Simulation summary

| Crystal | Space group | Case | Method | Remark | Result |
|---|---|---|---|---|---|
| Si3Ge (P-4m2) doped with arsenic to 1.9×10²⁰ cm⁻³ (0.521% of the silicon sites) | - | ordered-alloy crystal, periodically repeated neutral dopant, C2v site next to 2 Si and 2 Ge, fixed undoped r2SCAN cell, no spin–orbit coupling | TASK on r²SCAN geometries | not checked against measurements; another form is close in energy, and other methods may prefer it | dopant scattering potential for electrons (rms matrix element times cell volume, between states 0.40 Å⁻¹ apart and 0.20 eV from the band edge) 59 eV Å³ |
| Hf(C2H5)(CH3O)3···Zn(C2H5)(CH3O) product complex formed by gas-phase ligand exchange between Hf(CH3O)4 and Zn(C2H5)2 | - | in the singlet electronic state | ωB97M-V//ωB97X-D3(BJ) | not checked against measurements | enthalpy at 298 K relative to the separated reactants -59.1 kJ/mol |
| pristine Ta(110) | - | Cl atom (in ClH2Si; bonded to Si) of the adsorbed product of the step SiH2Cl2 → SiH2Cl* + Cl*, coverage 0.81 × 10¹⁴ cm⁻² | r²SCAN ΔSCF on r²SCAN+rVV10 geometries | not checked against measurements; the product may have lower forms | core-level Cl 2p3/2 binding-energy shift (relative to Cl bonded to Si in gaseous SiH2Cl2, after adding the adsorbate-free surface's work function) -2.42 eV; initial-state part of the Cl 2p3/2 shift (relative to Cl bonded to Si in gaseous SiH2Cl2, after adding the adsorbate-free surface's work function) 0.05 eV; final-state (screening) part of the Cl 2p3/2 shift (relative to Cl bonded to Si in gaseous SiH2Cl2, after adding the adsorbate-free surface's work function) -2.47 eV |
| alpha-quartz SiO2 | P3221 | Zr on Si's site next to interstitial H, net spin 1 μB at charge 0 and 0 μB at charge -1, in a metastable form at charge 0 | DFT-HSE06 | one charge is never the lowest (negative U); such values missed their lab check | relaxation energy (charge 0, from the geometry of charge -1) 2.11 eV; relaxation energy (charge -1, from the geometry of charge 0) 3.13 eV |
| reaction [In(C6H4O2)2(H2O)2]⁻(aq) + C6H4O2²⁻(aq) ⇌ [In(C6H4O2)3]³⁻(aq) + 2 H2O | - | ligand, in any protonation state: catecholate | ωB97M-V/C-PCM//B3LYP-D4 with no outer waters | the same calculation in ωB97M-V/SMD missed its lab check | log10 of the binding constant at 25 °C 26.5 |
| structurally amorphous Ru36W54C10 | - | rapidly cooled from the liquid state | LDA on PBEsol geometries | a learned potential made the glass | density of states at the Fermi level 0.71 states/(eV atom) |
| monoclinic ZrO2 | - | substitutional Pt on the Zr site, spin magnetic moments of 1 and 0 μB in charge states -1 and -2, respectively, metastable in charge state -1 | DFT-HSE06 | one charge is never the lowest (negative U); the host also self-traps holes; such barriers missed their lab check, and real ones can be far lower | Marcus capture barrier (hole capture at charge -2) 0.36 eV |
| rhodium silicide (RhSi) | No. 62 | In diffusing by the vacancy mechanism, substitutional on the Si site, paired with a Si vacancy, b < a < c setting, chemical potentials limited by the elemental phases or spontaneous vacancy formation, competing compounds neglected | PBEsol on r²SCAN geometries | the same calculation in r2SCAN missed its lab check; diffusion in real samples may be far faster | activation energy of diffusion with equilibrium vacancies (Rh-rich) 2.47 eV; activation energy of diffusion with equilibrium vacancies (Si-rich) 4.24 eV |
| amorphous oxide with a metal composition of In:Ga:Zn = 1:4:1 | - | O atom (bonded to 1 In and 2 Ga; 2.84 Å from the defect) at interstitial H (charge -1; as a hydroxyl; nearest metals Ga at 2.4 Å, Ga at 2.7 Å, In at 2.8 Å, In at 3.0 Å and Ga at 3.1 Å) | HSE06 on r²SCAN geometries | such values missed their lab check; a learned potential made the glass; metals trap two of the electrons, and in HSE06 such forms are almost never as stable as charge +1 | quadrupole coupling C_Q of ¹⁷O 4.28 MHz |
| amorphous oxide with a metal composition of In:Ga:Zn = 1:3:2 | - | O atom (bonded to 2 In, 1 Ga and 1 Zn at 1.87 to 2.34 Å), quenched sample no. 6, free of defects | DFT-r2SCAN | such values missed their lab check; a learned potential made the glass; the sign means little, as η is near 1 | quadrupole coupling C_Q of ¹⁷O 2.40 MHz; field-gradient asymmetry η 0.91 |
| gaseous Sn(iPr)(NMe2) | - | name: (dimethylamido)(isopropyl)tin | binary-encounter-Bethe (BEB) theory on G0W0 levels//ωB97X-D3(BJ) | not checked against measurements | total electron-impact ionization cross section at 8 eV 0.0461 Å²; total electron-impact ionization cross section at 10 eV 0.971 Å²; total electron-impact ionization cross section at 12 eV 2.13 Å²; total electron-impact ionization cross section at 15 eV 4.65 Å²; total electron-impact ionization cross section at 20 eV 9.85 Å²; total electron-impact ionization cross section at 30 eV 16.9 Å² |
| Pt substituting for one Ti atom 4.2 Å below the (100) surface of TiN | - | - | r²SCAN+rVV10 on rescaled rev-vdW-DF2 geometries | the same calculation in rev-vdW-DF2 missed its lab check on pure metals | substitution energy (Pt taken from solid Pt, Ti returned to solid Ti) 7.67 eV |
| Hf0.5Zr0.5O2:(Al,H) in the polar Pca2₁ phase, 6.25% cation-site Al and 3.12% anion-site H | - | cell relaxed to zero stress, single Hf15Zr15Al2O62H2 SQS, all units switched together via the tetragonal structure | DFT-PBEsol | not checked against measurements | switching barrier 49.9 meV per formula unit; energy of the reversed state relative to the start, with the dopants left in place 32.2 meV per formula unit; spontaneous polarization (half the charge switched along c) 46.8 μC/cm² |
| Au interstitial in a-SiO2 | - | +2 charge state, Fermi level at the middle of the gap, averaged over supercells using the most stable site in each | DD-PBE0 on r²SCAN geometries | not checked against measurements; a learned potential made the glass | solution energy (against a free Au atom) 2.98 eV |
| bare (100) surface of Si0.5Ge0.5, p(2×2) reconstructed with tilted dimers | - | etch step (*Ge)(*GeF)(*Si)SiF → (*Ge)(*Si)SiF2 + *Ge (F moving from its neighbour; once the site has reacted with 1 F2), in-plane cell area of 1.22 nm² | r²SCAN+rVV10 | its k-points omit Γ, so the gap may be too wide; one random arrangement of the alloy | highest occupied level of the slab (before the step, relative to vacuum) -5.73 eV; lowest unoccupied level of the slab (before the step, relative to vacuum) -5.07 eV |
| Ru(C6H6)(chd)* → Ru(cyclo[CCHCHCHCHCH])(chd)* + H* on Ru(0001), C6H6 precoverage 1.3 nm⁻² | - | 1.59 nm² cell, chd: 1,3-cyclohexadiene | r²SCAN+rVV10//rev-vdW-DF2 | the same calculation in rev-vdW-DF2 missed its lab check on clean surfaces' barriers; an adsorbate's ring lies on the surface, and has nearly left its metal; the barrier may be too high, as the path starts above the reactants' lowest state | reverse activation barrier from the separately adsorbed products 3.25 eV |
| HfO2 | Pca21 | Ti on Hf's site next to a vacancy of O, charge -1, spin 1/2, on the O site with 4 Hf at a mean 2.18 Å, about C1 symmetry, nucleus: Hf with 6 O at 2.05 to 2.22 Å, 3.35 Å from the atom with the most spin, mean of 2 alike | DD-PBE0 on HSE06 geometries | the electron may be partly the host's own | net spin on the atom (in its Voronoi cell) -0.012 electrons |
| HfN | Fm-3m | in tension along [111], other stresses relaxed | DFT-r2SCAN | past the first instability in r2SCAN | transverse strain (perpendicular to the load and to [1-10], at 35% tensile strain) -4.1 %; transverse strain (perpendicular to the load and to [1-10], at 37.5% tensile strain) -4.0 %; transverse strain (perpendicular to the load and to [1-10], at 40% tensile strain) -3.9 %; transverse strain (perpendicular to the load and to [1-10], at 42.5% tensile strain) -4.0 %; transverse strain (perpendicular to the load and to [1-10], at 45% tensile strain) -4.0 %; transverse strain (perpendicular to the load and to [1-10], at 47.5% tensile strain) -4.1 % |
| Si2H6* → 2 SiH3* on Si-terminated tetragonal MoSi2(112) with 5.6 I/nm² preadsorbed | - | A = 1.24 nm² | harmonic transition-state theory on rev-vdW-DF2 | this method missed its lab check on clean surfaces' barriers; the surface itself rearranges; the barrier may be far too high, as the path may not begin at the reactant's lowest pose; the layer rearranges into a higher form than its reference, and a lower one may exist; the search may have missed a lower arrangement of the layer | log10 of the forward rate constant in s⁻¹ (200 °C) -6.9; log10 of the forward rate constant in s⁻¹ (300 °C) -3.8; log10 of the forward rate constant in s⁻¹ (400 °C) -1.6; log10 of the backward rate constant in s⁻¹ (300 °C, per site at unit coverages) -0.7 |
| amorphous oxide with a metal composition of In:Ga:Zn = 2:1:3 | - | Zn atom (bonded to 4 O at 1.90 to 2.09 Å), quenched sample no. 5, free of defects | HSE06 on r²SCAN geometries | such values missed their lab check; a learned potential made the glass | quadrupole coupling C_Q of ⁶⁷Zn 25.6 MHz |
| water-induced Ge–Ge bond scission in the GeH2(GeH3)-GeH3 cluster model of germanium in aqueous solution | - | no explicit water beyond the model, etchant concentration 1 mol·L⁻¹, direct mechanism, no adduct formed | ωB97M-V/SMD//B3LYP-D4 | this method missed its lab check; ωB97M-V's barriers for Ge and SiGe are far above those from measured etch rates | gas-phase electronic part of the Gibbs energy barrier at 25 °C 195.2 kJ/mol; continuum solvation part of the Gibbs energy barrier at 25 °C -24.2 kJ/mol; zero-point part of the Gibbs energy barrier at 25 °C 3.5 kJ/mol; thermal enthalpy part of the Gibbs energy barrier at 25 °C -1.5 kJ/mol; entropic (-TΔS) part of the Gibbs energy barrier at 25 °C 24.9 kJ/mol |
| hafnium zirconium oxide (HfZrO4) | No. 7 | substitutional W on the Hf site paired with substitutional La on the Zr site, polar orthorhombic phase, Hf and Zr in alternate (001) planes, charge -2, spin 3/2, about C1 symmetry, nucleus: Zr with 7 O at 2.05 to 2.25 Å, 3.38 Å from the atom with the most spin | DFT-HSE06 | hardly checked against measurements for such a metal; the isotropic part is numerically unsure by about 3 MHz; the isotropic part lacks core polarization | principal ⁹¹Zr hyperfine value (smallest in size) -4.69 MHz; principal ⁹¹Zr hyperfine value (middle in size) -5.30 MHz; principal ⁹¹Zr hyperfine value (largest in size) -5.67 MHz |
| the reaction Ir(C2H4)2(acac)(g) + 7 H2O(g) → Ir(s) + 9 CO(g) + 29/2 H2(g) | - | acac: acetylacetonate | RPBE//rev-vdW-DF2 | this method missed its lab check, putting depositions too far uphill | electronic reaction energy 12.79 eV; reaction free energy with each gas at 1 bar (200 °C) -0.17 eV; reaction free energy with each gas at 1 bar (300 °C) -2.21 eV; reaction free energy with each gas at 1 bar (400 °C) -4.27 eV |
| Si(100)(2×1) with two H atoms per dimer (one on each Si) | - | etch step (*Si)2(*SiH)SiBr + Br2(g) → (*Si)2SiBr2 + *SiHBr (Br2 breaking the Si-Si dimer bond), in-plane cell area of 1.18 nm² | r²SCAN+rVV10 | the molecule's second half may instead land elsewhere or escape | length of the new Si-Br bond in the product (shorter of two) 2.23 Å; length of the new Si-Br bond in the product (longer of two) 2.25 Å |
| Rh(acac)3 adsorbed on Al/Rh-terminated RhAl(110) | - | acac: acetylacetonate | optB88-vdW//rev-vdW-DF2 | the same calculation in rev-vdW-DF2 missed its lab check | adsorption energy (negative if bound) -1.60 eV |
| bare amorphous Al2O3 | - | surface Al atom (bonded to 3 O, and to F of the adsorbate; 0.2 Å below the adsorbate-free surface's top heavy atom) beside reacted WF6 (split into F5W (on Al and O) and F (on Al)), coverage 0.90 per nm² | r²SCAN on r²SCAN+rVV10 geometries | one small patch, and a learned potential made the glass; other products may be lower | Bader charge of Al (ground state) 2.48 e; Bader charge of Al (with the core hole, counting its charge) 2.98 e |
| diamond-cubic Ge | Fd-3m | Si on Ge's site next to interstitial H, in its lowest form at each charge | DFT-HSE06 | - | relaxation volume (charge +1, Fermi level at the valence band top) 9.2 Å³; relaxation volume (charge +1, Fermi level at the conduction band bottom) 17.4 Å³; slope of the formation energy with tensile biaxial strain in the (001) plane (charge +1, Fermi level at the valence band top) -54 meV/%; slope of the formation energy with tensile strain under uniaxial stress along [110] (charge +1, Fermi level at the valence band top, minimum over orientations) -42 meV/%; slope of the formation energy with tensile strain under uniaxial stress along [110] (charge +1, Fermi level at the valence band top, maximum over orientations) -11 meV/% |
| antipolar orthorhombic (Pbca) HfO2 with N on 3.12% of the anion sites and compensating vacancies on 1.56% of the O sites | - | clamped to the polar phase's (001) plane at 0% biaxial strain, in its own lowest orientation, Hf32O61N2 cell | HSE06 on r²SCAN+rVV10 geometries | not checked against measurements | calculated band gap (counting any defect levels) 4.70 eV |
| the reaction Al(CH3)3* → Al(CH3)2* + CH3* on Al-terminated γ-TiAl(110) precovered with 8.8 Cl per nm² | - | 1.37 nm² cell | optB88-vdW//rev-vdW-DF2 | this method puts whole depositions too far uphill; the surface itself rearranges; the layer rearranges into a lower form than its reference; an adsorbed state may be short-lived; the layer has a lower arrangement that the search missed; the search may have missed a lower arrangement of the layer; may include a further rebuilding of the surface; the layer is metastable | reaction energy (each species adsorbed separately) -0.60 eV |
| Ga dangling bond (backed by three N) after F addition, near the Si3N4/GaN(1-100) interface | - | distance from interface 1 into the GaN: 0.6 Å | DFT-HSE06 | one site in one model; the site was built around H, so may be tight; a lower structure may be missing; the passivant also bonds to other atoms; not checked against measurements | binding energy (positive if bound) relative to a free F atom (charge 0 before and after) 5.03 eV; binding energy (positive if bound) relative to a free F atom (Fermi level at mid-gap of GaN) 3.57 eV; binding energy (positive if bound) relative to a free F atom (Fermi level at the CBM of GaN) 5.03 eV |
| AlSb (F-43m) at a substitutional O doping level of 2.7×10²⁰ cm⁻³ (Sb-site dopant fraction x = 1.56%) | - | q = 0 dopants in a periodic supercell, undoped-host r2SCAN+rVV10 lattice parameters, 3m site symmetry, scalar-relativistic | LAK on r²SCAN geometries | not checked against measurements | share of the conduction band edge on O 0.2 %; spin splitting of the conduction band edge (minority minus majority) 0.012 eV |
| dissociative electron attachment to gas-phase SbCl2(NiPr2) forming NiPr2⁻ and SbCl2 | - | - | r²SCAN-D4//ωB97X-D3(BJ) | not checked against measurements | thermochemical threshold energy at 0 K 1.51 eV |